Calculated properties

PBEsol+U run on BaSrCeSnO6 (#47) (remark: doubtful: it includes the strain energy of another functional's geometry) finished: energy of mixing from Ba2CeSnO6 and Sr2CeSnO6 in the P4/mmm structure = 0.698 meV/atom